Computed values

harmonic transition-state theory on rev-vdW-DF2 predicts that the bond scission of adsorbed CH$_{3}$CHNHCH$_{3}$ that gives CH$_{3}$CNHCH$_{3}$* and H* on ruthenium (0001) (remark: this method missed its lab check on barriers) has a log₁₀ of the forward rate constant k$_{f}$ (s⁻¹) at 200 °C of 10.9, a log₁₀ of the forward rate constant k$_{f}$ (s⁻¹) at 300 °C of 11.3, a log₁₀ of the forward rate constant k$_{f}$ (s⁻¹) at 400 °C of 11.6 and a log10(k$_{rev}$/s⁻¹) at 300 °C, per site at unit coverages of 7.7.

harmonic transition-state theory on RPBE//rev-vdW-DF2 gives the reaction cyclo[C(CH2CH3)(O)CCHCHCHCH]* → cyclo[C(CH2CH3)(O)CCCHCHCH]* + H* on Mo(321) a log₁₀ of the forward rate constant k$_{f}$ (s⁻¹) at 200 °C of 6.9, a log₁₀ of the forward rate constant k$_{f}$ (s⁻¹) at 300 °C of 8.1, a log₁₀ of the forward rate constant k$_{f}$ (s⁻¹) at 400 °C of 8.9 and a log10(k$_{rev}$/s⁻¹) at 300 °C, per site at unit coverages of -0.4.